the reaction SiHI* → SiI* + H* on Si-terminated HfSi(210) (axes b < c < a) by r2SCAN+rVV10//rev-vdW-DF2 (remark: the same calculation in rev-vdW-DF2 missed its lab check) -> activation energy (Ea) relative to the adsorbed reactant state 0.59 eV
reaction Ru(C2H5)Cp(CO)2* → Ru(C2H5)Cp(CO)* + CO* on Ru(10-15) precovered with 1.8 (Cp) per nm², A = 1.69 nm² by rev-vdW-DF2 (remark: this method missed its lab check on clean surfaces' barriers) -> activation energy (Ea) relative to the adsorbed reactant state 0.02 eV, saddle-point energy with respect to the gaseous reactant -3.11 eV